When the (111) surface of CaF2-type NiSi2 (12.4 Å film) is calculated with PBE (remark: doubtful: it includes the strain energy of another functional's geometry), the surface energy per unit area is 1.01 J/m². When the (11-20) surface of N2 Nb1 Zr1 (P-6m2, no. 187) (9.2 Å film) is calculated with r2SCAN (remark: doubtful: it includes the strain energy of another functional's geometry), the surface energy per unit area is 2.47 J/m². We ran SevenNet-l3i5 (machine-learned potential) on the (100) surface of perovskite NaMgF3 (Pnma, no. 62) (8.2 Å film) and found that its surface energy per unit area is 0.60 J/m². When the (11-20) surface of As1 In3 P2 (P3m1, no. 156) (4.2 Å film) is calculated with PET-OMat-S (machine-learned potential), the surface energy per unit area is 0.43 J/m². We ran PBEsol on the (001) surface of marcasite FeTe2 (Pnnm) (3.8 Å film) (remark: doubtful) and found that its surface energy per unit area is 1.01 J/m². We ran PBE on the (001) surface of MnP-type CrP (11.9 Å film) (remark: doubtful) and found that its surface energy per unit area is 2.09 J/m². When the (11-20) surface of Al2 As1 Sb1 (R3m, no. 160) (10.5 Å film) is calculated with r2SCAN, the surface energy per unit area is 0.67 J/m². When the (11-20) surface of Cd1 S2 Se2 Zn3 (P3m1, no. 156) (4.0 Å film) is calculated with PET-OMat-S+D3(BJ) (machine-learned potential), the surface energy per unit area is 0.42 J/m². When the (11-20) surface of S1 Se1 Ti2 (P-6m2, no. 187) (6.6 Å film) is calculated with r2SCAN, the surface energy per unit area is 1.01 J/m². When the (11-20) surface of CdZnO2 (P3m1) (6.8 Å film) is calculated with PBEsol, the surface energy per unit area is 0.75 J/m². We ran WC on the (001) surface of rock salt VC (Fm-3m, no. 225) (10.3 Å film) (remark: doubtful: it includes the strain energy of another functional's geometry) and found that its surface energy per unit area is 1.51 J/m². Experimentally, VC (Fm-3m) has a mean surface energy of 1.35 J/m². When the (10-10) surface of In1 N1 (6.1 Å film) is calculated with PBE, the surface energy per unit area is 1.10 J/m². When the (100) surface of TaNbN (P4/nmm) (6.2 Å film) is calculated with LDA (remark: doubtful: it includes the strain energy of another functional's geometry), the surface energy per unit area is 2.82 J/m². When the (110) surface of Cu1 Ni1 Ti1 (I4mm, no. 107) (10.8 Å film) is calculated with LDA, the surface energy per unit area is 2.12 J/m². When the (111) surface of Cu2O (Pn-3m) (4.9 Å film) is calculated with PBE+U, the surface energy per unit area is 0.83 J/m². When the (0001) surface of D019 Mg3Sn (12.8 Å film) is calculated with MACE-MPA-0 (machine-learned potential), the surface energy per unit area is 0.46 J/m². We ran PBEsol on the (100) surface of Cd4 S3 Se2 Zn1 (Imm2, no. 44) (8.2 Å film) and found that its surface energy per unit area is 0.36 J/m². When the (010) surface of C1 N2 Nb2 Ta1 (Immm, no. 71) (8.8 Å film) is calculated with PET-OMat-S (machine-learned potential), the surface energy per unit area is 1.05 J/m². We ran LDA on the (100) surface of orthorhombic RuB2 (4.3 Å film) (remark: doubtful: it includes the strain energy of another functional's geometry) and found that its surface energy per unit area is 3.56 J/m². We ran LDA on the (11-20) surface of LiNbO3-type MgSiO3 (7.3 Å film) (remark: doubtful: it includes the strain energy of another functional's geometry) and found that its surface energy per unit area is 1.63 J/m². When the (100) surface of Ge2 Pd1 Pt1 (Pmn2_1, no. 31) (5.5 Å film) is calculated with PBE, the surface energy per unit area is 1.08 J/m². We ran PBEsol on the (110) surface of Bi1 Na1 (P4/mmm, no. 123) (4.8 Å film) and found that its surface energy per unit area is 0.29 J/m². When the (100) surface of orthorhombic YCrO3 (11.0 Å film) is calculated with PBE+U (remark: not the ground state; doubtful: it includes the strain energy of another functional's geometry), the surface energy per unit area is 1.63 J/m². When the (11-20) surface of Ca1 N2 Sc1 Tl1 (R3m, no. 160) (6.8 Å film) is calculated with rev-vdW-DF2 (remark: doubtful: it includes the strain energy of another functional's geometry), the surface energy per unit area is 1.42 J/m². When the (010) surface of Ir1 Pt1 Si2 (P2_1/m, no. 11) (3.6 Å film) is calculated with PBE, the surface energy per unit area is 1.46 J/m². We ran PBE on the (100) surface of Al1 N5 Sc4 (C2/m, no. 12) (4.5 Å film) and found that its surface energy per unit area is 3.34 J/m². When the (11-20) surface of Ag1 Al2 Ni1 (R-3m, no. 166) (5.6 Å film) is calculated with PBE (remark: doubtful: it includes the strain energy of another functional's geometry), the surface energy per unit area is 1.17 J/m². We ran r2SCAN on the (110) surface of Ge1 Ir1 Ru1 Si1 (P4mm, no. 99) (8.2 Å film) and found that its surface energy per unit area is 1.26 J/m². When the (001) surface of SiS2 (Pa-3) (5.7 Å film) is calculated with PW91 (remark: doubtful: it includes the strain energy of another functional's geometry), the surface energy per unit area is -0.60 J/m². When the (010) surface of CoNiGeSi (P21/m) (9.8 Å film) is calculated with LDA (remark: doubtful: it includes the strain energy of another functional's geometry), the surface energy per unit area is 2.17 J/m². We ran PBEsol on the (001) surface of Co1 Ni1 Si2 (P2_1, no. 4) (4.4 Å film) and found that its surface energy per unit area is 1.60 J/m². When the (100) surface of As1 Fe1 Li1 (P4/nmm, no. 129) (9.3 Å film) is calculated with SevenNet-l3i5 (machine-learned potential), the surface energy per unit area is 0.84 J/m².